Calculated properties

With PET-OMat-S (machine-learned potential), we obtain for TiSiC2 (P63mc) an elastic constant C44 of 41.78 GPa, a ν (Hill average) of 0.310, an isotropic aggregate V_P of 8.860 km/s, a transverse sound velocity v_t of the polycrystalline aggregate of 4.645 km/s and a θ_D from elastic constants of 677.0 K.
With PET-OMat-S (machine-learned potential), we obtain for Sc4ZrAg5 (P4/mmm) an elastic constant C44 of 43.08 GPa, a ν (Hill average) of 0.367, an isotropic aggregate V_P of 4.152 km/s, a transverse sound velocity v_t of the polycrystalline aggregate of 1.904 km/s and a θ_D from elastic constants of 234.1 K.